Calculated properties

Crystal, Theory, Remark, Si_Ir–V_Ir pair migration barrier along [310] [eV], Si_Ir–V_Ir pair migration barrier along [-130] [eV]
"Si GB diffusion, Σ5 (001) twist boundary in fcc Ir", DFT-PBEsol, the same calculation in r2SCAN missed its lab check, 1.15, 1.15